Simulation summary

MgIn2SnAs4 (space group I-42m), (103) surface | r²SCAN+rVV10 | surface energy: 0.79 J/m²
SrV2O6 (strontium vanadium oxide) (space group Pnma), (001)-oriented surface | r2SCAN | surface energy: 0.54 J/m²
Ga3O3N (space group R-3m), (01-12)-oriented surface | r2SCAN (remark: may be polar) | surface energy: 1.79 J/m²
Cu2S (copper sulfide) (space group P4_32_12), (101)-oriented surface | r2SCAN (remark: may be polar) | surface energy: 0.49 J/m²
Y2Ge2O7 (space group P4_32_12), (001)-oriented surface | r2SCAN | surface energy: 1.16 J/m²
Sr3Y2Ge3O12 garnet, (100)-oriented surface | r2SCAN | surface energy: 1.52 J/m²
CdIn4I6 (space group P4/mnc), (101) surface | r2SCAN | surface energy: 0.08 J/m²
WMo2O6 (tungsten molybdenum oxide) (space group P4_2/mnm), (210)-oriented surface | r2SCAN | surface energy: 1.36 J/m²
intermetallic TaRh2 (space group Pnma), (100)-oriented surface | r2SCAN | surface energy: 2.64 J/m²
cubic perovskite BaNbO3, (100)-oriented surface | r²SCAN+rVV10 | surface energy: 1.48 J/m²
ZrNi4As2 (zirconium nickel arsenide) (space group P4_2/mnm), (110)-oriented surface | r2SCAN | surface energy: 1.63 J/m²
trigonal BaSi2, (01-11)-oriented surface | r2SCAN | surface energy: 0.51 J/m²
BiIn3Te2 (bismuth indium telluride) (space group I4/mmm), (112)-oriented surface | r²SCAN+rVV10 | surface energy: 0.49 J/m²
Ba2P2Se6 (space group P2_1/c), (010)-oriented surface | r²SCAN+rVV10 | surface energy: 0.43 J/m²
Hf4GaC2 (space group P63/mmc), (20-21) surface | r2SCAN | surface energy: 2.16 J/m²
AgAlS2 (silver aluminum sulfide) (space group P3m1), (10-11)-oriented surface | r²SCAN+rVV10 (remark: perhaps lowered by a distortion) | surface energy: 0.60 J/m²
Li2Ti12O25 (lithium titanium oxide) (space group P1), (001)-oriented surface | r2SCAN | surface energy: 0.69 J/m²
Sc4GaO (scandium gallium oxide) (space group Cmcm), (010)-oriented surface | r2SCAN (remark: perhaps lowered by a distortion) | surface energy: 1.53 J/m²
CuGaSeS (space group Pmm2), (112) surface | r2SCAN | surface energy: 0.46 J/m²
intermetallic Ag2Au3Zn3 (space group Immm), (114)-oriented surface | r2SCAN | surface energy: 0.87 J/m²
Be2SnGeP4 (space group I-4), (001)-oriented surface | r2SCAN (remark: may be polar) | surface energy: 1.15 J/m²
Ca2Pt8Si (calcium platinum silicide) (space group Amm2), (140)-oriented surface | r2SCAN | surface energy: 1.51 J/m²
AsIO5 (space group Cc), (10-1)-oriented surface | r2SCAN | surface energy: 0.56 J/m²
TaNb (space group Cmmm), (112) surface | r2SCAN | surface energy: 2.63 J/m²
Zr2Sb (space group I4/mmm), (001) surface | r2SCAN | surface energy: 1.28 J/m²
Ba5Nb2O9(O2) (space group C2/c), (021) surface | r2SCAN | surface energy: 0.83 J/m²
ZnInAsTe (space group R3m), (11-20) surface | r²SCAN+rVV10 | surface energy: 0.58 J/m²
InSn2I5 (indium tin iodide) (space group I4/mcm), (001)-oriented surface | r²SCAN+rVV10 | surface energy: 0.18 J/m²
Na2Ti3O7 (sodium titanium oxide) (space group P2_1/m), (100)-oriented surface | r2SCAN (remark: may be polar) | surface energy: 1.46 J/m²
NbPd7 (space group I4/mmm), (116) surface | r2SCAN | surface energy: 1.78 J/m²
MgZnTeS (space group P3m1), (10-10)-oriented surface | r²SCAN+rVV10 | surface energy: 0.51 J/m²
TlHClF (space group Ima2), (211) surface | r²SCAN+rVV10 | surface energy: 0.22 J/m²